DFT results

r²SCAN gives zinc-blende-type AlN alloyed with Ca and Ti at cation fractions of 4.17% and 4.17%, respectively (relaxed lattice parameters and positions (zero stress), one Al44Ca2Ti2N48 SQS, no configurational averaging) (remark: not checked against measurements) a cell length a of 4.415 Å. r²SCAN+rVV10 gives an (010)-oriented 180° domain boundary in polar orthorhombic Zr0.929Ti0.071O2, space group Pca2_1 (tetragonal distortion of opposite sign in the two domains, polar layers at the same height, Pbca locally, 1 random configuration, cell size 168 sites) an a (single domain) of 5.263 Å, a lattice constant b (of a single domain) of 5.037 Å and a single-domain lattice constant c of 5.066 Å.